DFT results

compound & symmetry & system & functional & remark & result \\
\hline
rock salt caesium fluoride & - & +0.8% uniaxial strain along [001] & rSCAN & doubtful & direction-averaged hole mass m_h (harmonic mean) 1.943 mₑ \\
Zn3MoO6 & R3, #146 & - & AM05 & - & direction-averaged hole mass m_h (harmonic mean) 0.972 mₑ \\
BiSb3S4F4 & Pm, #6 & - & HSE06+D3(BJ) & doubtful & direction-averaged hole mass m_h (harmonic mean) 1.263 mₑ \\
Sc2O2IBr & C2/m, #12 & - & N12 & doubtful & direction-averaged hole mass m_h (harmonic mean) 0.814 mₑ \\
K5H4F & C2/m, #12 & - & HISS & doubtful & direction-averaged hole mass m_h (harmonic mean) 1.967 mₑ \\
Mg4SnSe5 & Immm, #71 & - & r2SCAN & - & direction-averaged hole mass m_h (harmonic mean) 0.216 mₑ \\
Na6OTe2 & Fm-3m, #225 & - & PBEsol & doubtful & direction-averaged hole mass m_h (harmonic mean) 1.417 mₑ \\
CsBeAs & P6_3/mmc, #194 & - & r2SCAN & - & direction-averaged hole mass m_h (harmonic mean) 0.340 mₑ; structural energy difference relative to the C2/m form 118.5 meV/atom \\
Cu2TeCl6 & R-3 & - & r2SCAN+D3(BJ) & doubtful & direction-averaged hole mass m_h (harmonic mean) 3.610 mₑ \\
W2Mo2SeS7 & P1, #1 & - & HLE17 & - & direction-averaged hole mass m_h (harmonic mean) 0.864 mₑ \\
Lu2TeSeH2 & P-6m2, #187 & 1 + 1 superlattice & r2SCAN+D4 & - & direction-averaged hole mass m_h (harmonic mean) 0.204 mₑ \\
MgWS4 & C2/c, #15 & - & TASK & doubtful & direction-averaged hole mass m_h (harmonic mean) 0.498 mₑ \\